Computed values

According to ωB97M-V without VV10//ωB97X-D3(BJ), gaseous [ZnF2]2 (name: zinc difluoride dimer) has a total dipole moment of 0.00 D.
According to ωB97X-D3(BJ), gaseous Ru(CO)2(PH3) (name: dicarbonyl(phosphine)ruthenium) has a zero-point energy EZP of 1.208 eV.
At the DD-r2SCAN level, P on Si's site next to interstitial H in 4H-SiC (space group P63mc) (on the hexagonal site of Si, net spin 1 μB at charge +1 and 0 μB at charge 0, in a metastable form at charge +1) (remark: one charge is never the lowest (negative U); such values missed their lab check) shows a Franck–Condon shift dFC in charge state +1, from the geometry of charge state 0 of 0.78 eV, a HR factor, q = +1, starting at the q = 0 geometry of 12, an effective vibrational quantum ħΩ at charge +1 along the generalized coordinate Q between charge states +1 and 0 of 59 meV, a Franck–Condon shift dFC in charge state 0, from the geometry of charge state +1 of 0.83 eV, a HR factor, q = 0, starting at the q = +1 geometry of 11 and an effective vibrational quantum ħΩ at charge 0 along the generalized coordinate Q between charge states +1 and 0 of 73 meV.
At the r²SCAN level, a Zn atom (with a share of the trapped electrons; neighbours O at 2.02, 2.04 and 2.11 Å; nearest metal In at 2.65 Å; 3.28 Å from the defect) at interstitial H (charge -1; as a hydroxyl; nearest metals In at 2.5 Å, Zn at 2.6 Å, In at 2.7 Å, In at 2.9 Å and In at 2.9 Å) in amorphous InZnO_x (In/Zn = 2/1) (remark: a learned potential made the glass; it may ionize in a larger cell; metals trap two of the electrons, and in HSE06 such forms are almost never as stable as charge +1; includes a lasting rearrangement of the glass) shows an increase in s-electron count within the atomic sphere relative to the same atom without the defect of 0.05.
At the ωB97M-V/SMD//B3LYP-D4 with no outer waters level, [Cu(HO2)(H2O)4]+ in water (square pyramidal, doublet, ligand bound by 1 O, protonated at O; ligand, in any protonation state: peroxide) shows a HOMO level of -9.658 eV, a LUMO eigenvalue (state may have diffuse character) of -0.655 eV, a ΔG_solv (implicit solvent) of -367.0 kJ/mol and an electric dipole moment with respect to the center of mass of 11.50 D.
According to r²SCAN, an interstitial C atom (C(i)) in anatase titanium dioxide (space group I4_1/amd) (in the most stable geometry along its diffusion pathway) (remark: not checked against measurements) has a lowest principal value of the defect elastic dipole, q = +4, Fermi energy at the valence-band maximum (expansion positive) of 16.3 eV, an elastic dipole P_mid (intermediate eigenvalue, positive for outward expansion of the crystal), charge +4, EF = VBM of 18.0 eV and a highest elastic dipole principal value for the defect with charge +4, Fermi level at the top of the valence band (expansion positive) of 19.3 eV.
At the r2SCAN+rVV10//rev-vdW-DF2 level, the reaction Ru(EtCp)2(g) + 14 NH3(g) → Ru(s) + 14 HCN(g) + 23 H2(g) (remark: this method missed its lab check, putting depositions too far uphill) shows a ΔE_elec of reaction of 34.35 eV, a thermodynamic driving force as ΔG of reaction at 200 °C, each gas at 1 bar of 14.82 eV, a thermodynamic driving force as ΔG of reaction at 300 °C, each gas at 1 bar of 11.86 eV and a thermodynamic driving force as ΔG of reaction at 400 °C, each gas at 1 bar of 8.84 eV.
At the r2SCAN+rVV10 level, the reaction [C2H5S]* + MoO2Cl2 → Cl* + [C2H5S]MoO2Cl* at a full inhibitor layer of ethanethiol (bound by EtSH → C2H5S* + ½ H2; 5.9 per nm²) on bare Mo(110) surface (1.54 nm² supercell) (remark: not checked against measurements) shows a reaction energy from the separated reactants to the adsorbed products of -1.30 eV and a ΔE_rxn (separated reactants → separated products) of 1.34 eV.
According to vdW-DF2, HCl on unpassivated RuO2(110) (coverage 0.85 per nm², reacted: split into Cl (on Ru) and H (on O), 1 Cl-H bond opened) has a minimum Cl-Ru distance between adsorbate Cl and surface Ru of 2.39 Å.
According to rev-vdW-DF2, Mo(HCl)N on Mo/N-terminated β-Mo2N(001) (remark: some starts fell apart, so it may be short-lived) has a shortest molybdenum-molybdenum bond from adsorbate to surface of 2.43 Å, a nearest surface N distance from adsorbate Mo of 2.65 Å, a nearest surface Mo distance from adsorbate N of 2.10 Å, a molybdenum–chlorine bond length in the adsorbate of 2.52 Å, a chlorine–hydrogen bond length in the adsorbate of 1.31 Å and a molybdenum–nitrogen bond length in the adsorbate of 1.83 Å.
At the r2SCAN + T-matrix and Boltzmann transport level, the O vacancy in indium gallium zinc oxide (space group R3m) (ordered configuration, O site (1 Ga, 3 In neighbors), charge state q = 0, n_def = 1 × 10²⁰ cm⁻³) (remark: this method missed its lab check; the real, disordered material conducts heat much less well; a lower structure may have been missed; this charge state may not be the stable one) shows a defect contribution to the mean phonon scattering rate at 0.5 THz of 0.074 ns⁻¹, a defect contribution to the mean phonon scattering rate at 1 THz of 1.3 ns⁻¹, a defect contribution to the mean phonon scattering rate at 1.5 THz of 9.8 ns⁻¹, a defect contribution to the mean phonon scattering rate at 2 THz of 120 ns⁻¹, a defect contribution to the mean phonon scattering rate at 3 THz of 64 ns⁻¹ and a defect contribution to the mean phonon scattering rate at 4 THz of 83 ns⁻¹.
At the CCSD(T)//ωB97X-D3(BJ) level, gaseous Mg(O2CH)2 (name: bis(formato)magnesium) (remark: not checked against measurements) shows an ionisation energy (vertical) of 11.83 eV and an adiabatic ionization potential with rearrangement of the cation of 10.59 eV.
According to r2SCAN+rVV10, initially bare Ni(100), after adsorbing 8.3 N per nm² (0.96 nm² cell) (remark: its electronic state is in doubt) has an average Bader charge on added N atoms coordinated to 4 Ni of -1.06 e and an average N-Ni distance for added N with 4 bonded Ni neighbors of 1.807 Å.
According to r2SCAN+rVV10//rev-vdW-DF2, the reaction CH2C(O)CHCC* → CH2CCHCC* + O* on Sc/Si-terminated ScSi(010) (axes c < a < b) (remark: the same calculation in rev-vdW-DF2 missed its lab check) has an activation energy from the adsorbed reactant of 1.44 eV.
At the B3LYP-D4/C-PCM with no outer waters level, aqueous-phase [TaO(OH)3(H2O)2] (singlet state, distorted octahedral geometry) shows a Ta–oxo bond length of 1.771 Å, a shortest Ta–O(hydroxo) bond distance of 1.960 Å, a length of the longest tantalum–hydroxide bond of 1.981 Å, a shortest tantalum–water bond length of 2.268 Å and a Ta–H2O bond length (max) of 2.445 Å.
At the PBEsol on HSE06 geometries level, a vacancy of As next to a vacancy of Ga in zinc-blende GaAs (space group F-43m) (charge -1, spin 1/2, about Cs symmetry) (remark: this charge is never the stable one) shows a net unpaired spin on all arsenic atoms combined of 0.31 electrons and a net unpaired spin on all gallium atoms combined of 0.69 electrons.